Simulation summary

When ordered MnGe₀.₅Sn₀.₅ (space group No. 123) is calculated with GGA-PBEsol (remark: not the ground state), the electronic DOS in a window of about ±0.2 eV centered on the Fermi energy is 0.963 states/eV per atom, the ⟨v_F⟩ is 2.308 10⁵ m/s, the near-E_F spin polarization is -30.02 %, the elastic stiffness constant C11 is 183.6 GPa, the elastic stiffness constant C12 is 51.80 GPa and the elastic stiffness constant C13 is 55.03 GPa.

When MgAuAg (space group No. 107) is calculated with r2SCAN meta-GGA, the cell volume per atom is 17.6 Å3/atom.